transition-state theory on optB88-vdW//r2SCAN+rVV10 gives the reaction Ru(dmbd)(CO)3 → Ru(dmbd)(CO)2* + CO (Ru(dmbd)(CO)3 = tricarbonyl(2,3-dimethylbutadiene)ruthenium) on hydroxylated m-HfO2(-111) (2.3 terminal OH/nm², 2.3 bridging OH/nm²) (1.31 nm² supercell, gas pressure 10 Pa) (remark: r2SCAN+rVV10 missed its lab check on sticking probabilities; with estimated vibrations) a log10 of the net rate per site in s⁻¹, ignoring competing reactions (150 °C) of -6.4, a log10 of the net rate per site in s⁻¹, ignoring competing reactions (250 °C) of -5.5, a log10 of the net rate per site in s⁻¹, ignoring competing reactions (350 °C) of -4.8 and a log10 of the net rate per site in s⁻¹, ignoring competing reactions (450 °C) of -4.3.